Relaxed structures from a DFT study of the reaction Rh(CH2CHCH2)(CO)2* → Rh(CO)2* + CH2CHCH2* on Si-terminated MnP-type RhSi(011) (axes b < a < c) precovered with 12.6 H per nm²

They can include metastable forms and reference structures, such as a clean host or a free molecule. Learned potentials proposed many of the starting structures, and made any amorphous part.

A slab (H20Rh48Si48), relaxed in rev-vdW-DF2 with the first 48 atoms held:
116
Lattice="13.2151 0 0 -5.5688 11.9845 0 0 0 25" pbc="T T F"
Si 12.645 1.027 6
Si 5.431 1.414 6
Si 7.949 4.023 6
Si 0.735 4.41 6
Si 3.253 7.019 6
Si 9.255 7.406 6
Si -1.443 10.016 6
Si 4.559 10.403 6
Rh 10.353 0.718 6.726
Rh 1.421 2.201 6.726
Rh 5.657 3.714 6.726
Rh 9.94 5.197 6.726
Rh 0.961 6.71 6.726
Rh 5.244 8.194 6.726
Rh -3.735 9.707 6.726
Rh 0.548 11.19 6.726
Rh 3.475 0.243 6.992
Rh 7.711 1.756 6.992
Rh -1.221 3.239 6.992
Rh 3.015 4.752 6.992
Rh 7.298 6.235 6.992
Rh -1.681 7.748 6.992
Rh 2.602 9.231 6.992
Rh 6.838 10.744 6.992
Si 3.701 2.543 7.718
Si 9.702 2.93 7.718
Si -0.995 5.539 7.718
Si 5.006 5.926 7.718
Si 7.524 8.535 7.718
Si 0.31 8.922 7.718
Si 2.828 11.531 7.718
Si -4.386 11.918 7.718
Si 0.161 2.173 8.795
Si 6.162 2.559 8.795
Si 8.68 5.169 8.795
Si 1.466 5.556 8.795
Si 3.984 8.165 8.795
Si -3.23 8.552 8.795
Si -0.712 11.161 8.795
Si 5.289 11.548 8.795
Rh 6.848 0.35 9.521
Rh 11.084 1.863 9.521
Rh 2.152 3.346 9.521
Rh 6.388 4.859 9.521
Rh -2.544 6.343 9.521
Rh 1.692 7.856 9.521
Rh 5.975 9.339 9.521
Rh -3.004 10.852 9.521
Rh -0.469 4.38 9.701
Rh 7.547 11.897 9.73
Rh 4.224 1.396 9.792
Rh 8.437 2.934 9.767
Rh 3.743 5.932 9.774
Rh 8.059 7.388 9.766
Rh -0.95 8.912 9.775
Rh 3.363 10.391 9.765
Si 9.11 0.74 10.444
Si 1.919 1.048 10.423
Si 4.419 3.725 10.432
Si 10.484 4.072 10.425
Si 5.786 7.07 10.432
Si 8.24 9.719 10.422
Si 1.083 10.064 10.442
Si -0.286 6.69 10.47
Si 0.835 3.358 11.632
Si -2.517 9.657 11.646
Si 5.608 0.275 11.67
Si 11.575 0.739 11.684
Si 6.864 3.694 11.651
Si 9.409 6.277 11.662
Si 2.155 6.719 11.681
Si 4.718 9.29 11.65
Rh 11.763 3.069 12.142
Rh 6.721 10.489 12.227
Rh 7.589 1.471 12.289
Rh 2.883 4.495 12.279
Rh 7.081 5.997 12.278
Rh -1.83 7.443 12.307
Rh 2.414 9.014 12.266
Rh -2.28 11.937 12.294
Rh 0.665 1.039 12.393
Rh 4.916 2.468 12.418
Rh 9.104 3.988 12.386
Rh 0.215 5.522 12.403
Rh 4.424 6.996 12.385
Rh 8.712 8.451 12.381
Rh -0.263 9.949 12.411
Rh 4.038 11.459 12.389
Si 2.631 2.194 12.964
Si 9.859 1.862 13.289
Si 5.113 4.855 13.309
Si -2.052 5.141 13.294
Si 0.431 7.816 13.313
Si 6.481 8.184 13.287
Si -4.274 10.798 13.263
Si 1.798 11.167 13.303
H 2.548 4.671 13.831
H 7.301 5.934 13.842
H 2.607 8.914 13.834
H 6.539 10.656 13.791
H -2.026 11.705 13.837
H 7.485 1.637 13.857
H 5.335 2.728 13.94
H 9.112 4.338 13.945
H 4.436 7.34 13.944
H -1.995 7.607 13.868
H 9.009 8.629 13.943
H -0.239 10.174 13.994
H 4.292 11.645 13.955
H 10.075 1.766 14.767
H 5.264 4.772 14.794
H -2.162 5.229 14.789
H 0.654 7.627 14.782
H 6.315 8.335 14.764
H -4.19 10.765 14.758
H 1.625 11.282 14.782
